DFT results

alumina (Al2O3), vacancy-mediated In diffusion on the Al sublattice, corundum, q=-3 by RPA+ on HSE06's orbitals (remark: this method missed its lab check) → activation energy for 3D migration 2.71 eV
β-barium metaphosphate, neutral vacancy on the O sublattice (VO), site 4a at 0.13 0.64 0.12, O-rich by r²SCAN → E_f (unrelaxed) 5.49 eV, change in net magnetisation 0.0 μB
ScSnTaO6(110) surface (space group No. 102), terminated by 3 O over Sc2Sn2Ta2O6, from the bulk band edges by HSE06 → conduction band minimum below the vacuum level 4.39 eV
ilmenite-type MgSnO3 (space group R-3), Sb on Sn's site by r2SCAN with HSE06 band edges (remark: further charges may be stable) → number of unpaired electrons per defect of charge +1 0.00, number of unpaired electrons per defect of charge 0 1
Ba2Sn3O8 (space group No. 12), native O interstitial (O(i)) by r2SCAN with HSE06 band edges → emission linewidth at 300 K for electron capture by the +1 charge state 0.69 eV
copper germanate (CuGeO3) (space group No. 148), neutral vacancy on the Cu sublattice (VCu), Cu-rich by r²SCAN → ΔEf 3.73 eV
Hf3GeO8(001) surface (space group No. 121), terminated by 2 O over HfGe, from the bulk band edges by r²SCAN → ionization energy 8.01 eV
stannite Cu2HgGeS4 (space group No. 121), Ge on the Cu site (GeCu) by r2SCAN with HSE06 band edges (remark: further charges may be stable) → charge-state transition level (3+/2+) referenced to the VBM 0.32 eV, charge-state transition level (3+/2+) under the CBM 0.77 eV, charge-state transition level (2+/+) referenced to the VBM 0.33 eV, charge-state transition level (2+/+) under the CBM 0.75 eV, charge-state transition level (+/0) referenced to the VBM 1.08 eV, charge-state transition level (+/0) under the CBM 0.01 eV
β-Si3N4 (space group P63/m), O on N's site by HSE06 (remark: the host may rearrange around O_N(-1)) → metastable charge-state transition level (0/-) referenced to the VBM 3.75 eV, metastable charge-state transition level (0/-) under the CBM 2.02 eV
BeSnF4 (space group No. 11) by r2SCAN+rVV10 → shortest Be–F bond length 1.54 Å, shortest Sn–F bond length 2.13 Å
Cr2P5O16(010) surface (space group No. 13), terminated by 2 P over 4 O by r²SCAN → magnetic moment within the atomic spheres of the uppermost Cr atoms 2.27 μB
2H-tungsten disulfide, vacancy on the S sublattice (VS), in the growth that favours it most by r2SCAN+rVV10 with HSE06 band edges → defect formation energy of the 0 charge state for EF at the valence band edge 1.92 eV, defect formation energy of the -1 charge state for EF at the valence band edge 3.16 eV, defect formation energy of the -2 charge state for EF at the valence band edge 4.97 eV
tungsten sulfoselenide (WSeS) (space group No. 164), (0001) surface plane, terminated by Se over W, Se and S by r2SCAN+rVV10 → Δz of surface Se (positive away from the slab center) 0.01 Å
4H-silicon carbide (space group No. 186), complex formed by Si on the C site and a vacancy on the C sublattice (SiC–VC) by HSE06 (remark: Si_C–v_C can rearrange into a lower defect) → binding energy of the complex for Si(C)[0] + V(C)[2+] → (Si(C)-V(C))[2+] (isolated defects minus complex) 0.63 eV, binding energy of the complex for Si(C)[0] + V(C)[+] → (Si(C)-V(C))[+] (isolated defects minus complex) 1.08 eV, binding energy of the complex for Si(C)[0] + V(C)[0] → (Si(C)-V(C))[0] (isolated defects minus complex) 1.52 eV, binding energy of the complex for Si(C)[0] + V(C)[-] → (Si(C)-V(C))[-] (isolated defects minus complex) 1.50 eV
C (space group Fd-3m), (110) surface, ending in C over C by r²SCAN → scalar surface stress ½ Tr f (positive if tensile) -5.5 N/m
Ca5Ga3 (space group I4/mcm), (101) surface, ending in Ga over Ca and Ca by r²SCAN → work function φ 3.19 eV